First-principles data

According to r2SCAN meta-GGA, a (105)-oriented surface of Ti3Al2 in I4/mmm has a WF of 4.22 eV.

According to r2SCAN+rVV10, Ca2LaZn in Cmcm has a volumetric mass density of 3.58 g/cm^3, an E_hull (compound itself excluded from the hull) of 74 meV atom⁻¹, an atomisation energy per atom of 2.67 eV per atom and a DOS at the Fermi level of 0.69 per eV per atom.

According to Boltzmann equation in the hybrid HSE06, CaZr(AsO4)2 in I-4m2 has a wave-like tunneling fraction of κL at room temperature from the Boltzmann transport equation with HSE06 of 4.38 %, a lattice thermal conductivity anisotropy ratio κ_max/κ_min at room temperature (BTE, HSE06) of 1.49, a smallest principal value of the HSE06 BTE lattice thermal conductivity tensor at room temperature of 7.24 W m-1 K-1, a mode-averaged phonon linewidth normalized by frequency at room temperature with the HSE06 hybrid functional of 1.6 % and a mean phonon thermal conductivity at room temperature from Boltzmann transport with the HSE06 hybrid functional of 8.42 W m-1 K-1.

At the DD-r2SCANH with spin-orbit coupling level, InGaAl2O6 in C2/c shows a calculated bandgap of 5.06 eV.

According to a fit to the RPA's screening (on r2SCAN's bands), half-Heusler TiPtGe in F-43m has an inverse range of the dielectric screening of 1.40 Å⁻¹.

According to r2SCAN meta-GGA, Y2Co2O7 in Fd-3m has a largest local moment of 0.96 μB, a μ0M of 0.00 T and a min(E_non-FM) − EFM of -9 meV per magnetic atom.

At the derived from AMSET without the carriers' screening of phonons (r2SCAN's bands fitted to HSE06's, with spin-orbit coupling), and from the phonons' Boltzmann equation (r2SCAN) level, Cu2ZnSiSe2S2 in Pc (temperature: 600, bands: hse06, carriers: holes, doping: 19) shows a figure of merit zT at 600 K and optimal hole doping, with κl scaled from its 300 K value of 0.272.

At the Boltzmann equation in r2SCAN level, Y3CrO6 in R-3 (temperature: 300, grain: 20) (remark: without scattering by spins) shows a Tr(κL)/3 at room temperature from DFT (r2SCAN) and the Boltzmann transport equation of 13.07 W m-1 K-1, a lattice contribution to the thermal conductivity along the least conducting axis at room temperature, calculated by solving the BTE with the r²SCAN functional of 11.42 W m-1 K-1, a κph anisotropy ratio (max/min, 300 K, r2SCAN-BTE) of 1.22 and a direction-averaged κL (r2SCAN, 300 K, 20 nm grains) of 3.61 W m-1 K-1.